DFT results

## SnS2 [#164], 1T, (0001)[-1100] shear deformation, relaxed-stress conditions for all other components
r2SCAN+rVV10 results
remark: the indices depend on the axes' setting, which may be turned 180° about c from the usual one
separation of the tin–sulfur neighbours most extended by the load when sheared to 0% strain: 2.572 Å
separation of the tin–sulfur neighbours most extended by the load when sheared to 1.4% strain: 2.574 Å
separation of the tin–sulfur neighbours most extended by the load when sheared to 3.5% strain: 2.575 Å
separation of the tin–sulfur neighbours most extended by the load when sheared to 7% strain: 2.578 Å
separation of the tin–sulfur neighbours most extended by the load when sheared to 8.8% strain: 2.579 Å
separation of the tin–sulfur neighbours most extended by the load when sheared to 10.5% strain: 2.580 Å